SCAN run on Cu2O (Pn-3m), -1.5% biaxial strain in the (001) plane, other dimensions held finished: hole mass (harmonic mean over directions) = 0.383 m_e, energy relative to the unstrained cell = 6.172 meV/atom, mean in-plane stress, positive in tension = -4.448 GPa [experiment: unstrained Cu2O (Pn-3m): hole mass = 0.61 m_e]